Y4CoCr3O12 in P-1 by r2SCAN+U shifted to the HSE06 gap => onset of direct absorption at 1 per μm 3.49 eV, calculated onset above band gap 0.33 eV, onset of direct absorption at 10 per μm 3.74 eV, direct absorption at 589 nm 0.00 per μm, efficiency of an ideal solar cell 0.5 μm thick by direct absorption 1.4 %
TlPbErCl6 in P-31c by r2SCAN+rVV10 => hole mass (in the ab plane) 1.1 m_e, hole mass (along c) 2.5 m_e